Simulation summary

[r2SCAN] Bi4Ti3O12 in Pc: powder d_eff = 7.49 pm/V, max. d_SHG (all polarizations parallel) = 16.0 pm/V, Miller coefficient = 0.052 pm/V
[r2SCAN] RbLi2(BH4)3 in P6222: powder d_eff = 0.00 pm/V, max. d_SHG (all polarizations parallel) = 0.00 pm/V
[r2SCAN] γ-AlLiSiO4: powder d_eff = 0.15 pm/V, max. d_SHG (all polarizations parallel) = 0.27 pm/V, Miller coefficient = 0.048 pm/V
[r2SCAN] Cu2HgSiS4 in Pmn21: powder d_eff = 16.9 pm/V, max. d_SHG (all polarizations parallel) = 30.0 pm/V, Miller coefficient = 0.048 pm/V